DFT results

thallium phosphide Tl3P11 (Cm) / r2SCAN+rVV10 / density-of-states mass of conduction electrons: 1.1 mₑ / conduction-band effective DOS at 300 K: 2.9e+19 cm⁻³ / ΔE to next CB: 0.05 eV / effective hole mass: 0.81 mₑ / hole DOS effective mass: 1.4 mₑ / hole effective density of states (Nv) at 300 K: 4.1e+19 cm⁻³
Na2PdNpO6 (R-3) / DFT (r2SCAN) / density-of-states mass of conduction electrons: 11 mₑ / conduction-band effective DOS at 300 K: 8.5e+20 cm⁻³ / gap to the next-higher conduction band in the same spin channel: 0.08 eV / hole DOS effective mass: 43 mₑ / hole effective density of states (Nv) at 300 K: 7e+21 cm⁻³ / ΔE to next VB (same spin): 0.13 eV